DFT results

[HSE06] Y5PtTe4 in I4/mmm (remark: doubtful): near-Fermi-level density of states (DOS, window half-width ≈ 0.2 eV) = 0.495 states/eV per atom
[PBEsol] intermetallic AgCu in Cmmm, no. 65, (001) surface, slab thickness = 9.6 Å (remark: doubtful: the k-mesh, or the interpolation on it, may be too coarse): near-Fermi-level density of states (DOS, window half-width ≈ 0.2 eV) = 0.373 states/eV per atom
[mBEEF] intermetallic Y3PdCu2 in P4/mmm, no. 123: near-Fermi-level density of states (DOS, window half-width ≈ 0.2 eV) = 0.698 states/eV per atom
[HSE06] intermetallic Sc2Hf2Zr in R-3m, no. 166, (0001) surface, slab thickness = 13.0 Å: near-Fermi-level density of states (DOS, window half-width ≈ 0.2 eV) = 1.564 states/eV per atom
[HSE06] ScPt, (110) film, about 14 Å thick, with Ni for the outermost Pt: near-Fermi-level density of states (DOS, window half-width ≈ 0.2 eV) = 0.501 states/eV per atom
[rev-vdW-DF2] niobium tin platinum sulfide NbSn2PtS8 in P2/m, no. 10, two-dimensional (2D) nanosheet, 2 layers thick (remark: doubtful): near-Fermi-level density of states (DOS, window half-width ≈ 0.2 eV) = 0.321 states/eV per atom
[SCAN+rVV10] indium selenide In3Se4 in C2/m, no. 12, (110) surface, slab thickness = 3.8 Å (remark: doubtful: a missing or small moment may come from starting with too little spin, or none): near-Fermi-level density of states (DOS, window half-width ≈ 0.2 eV) = 0.796 states/eV per atom
[LDA] intermetallic Ba3Ag4Sn2 in C2/m, no. 12, (010) surface, slab thickness = 9.6 Å: near-Fermi-level density of states (DOS, window half-width ≈ 0.2 eV) = 0.714 states/eV per atom
[vdW-DF3-opt2] intermetallic Ti5In2Bi in I4/mmm, no. 139, (100) surface, slab thickness = 4.2 Å: near-Fermi-level density of states (DOS, window half-width ≈ 0.2 eV) = 1.286 states/eV per atom
[HSE06] IrB3 in P63/mmc, (11-20) surface, 5.8 Å film (remark: doubtful): near-Fermi-level density of states (DOS, window half-width ≈ 0.2 eV) = 0.173 states/eV per atom
[HSE06] CaMgPd, (100) film, about 14 Å thick: near-Fermi-level density of states (DOS, window half-width ≈ 0.2 eV) = 0.347 states/eV per atom
[r2SCAN] intermetallic NbNi3, slab cut parallel to the (001) plane, approximately 14 Å thick, with Ta on the outermost Nb sites: near-Fermi-level density of states (DOS, window half-width ≈ 0.2 eV) = 0.587 states/eV per atom